First-principles data

SCAN gives the lanthanum antimonide La2Sb (I4/mmm, no. 139) ((001) in-plane biaxial strain of +3.6%) a density of states within about 0.2 eV of the Fermi level of 1.322 states/eV per atom.
HSE06 hybrid DFT predicts that Pt2In (P63/mmc) (-1% biaxial strain in the (0001) plane) has a density of states within about 0.2 eV of the Fermi level of 0.203 states/eV per atom, an energy relative to the unstrained cell of 4.525 meV/atom and a mean in-plane stress, positive in tension of -4.424 GPa.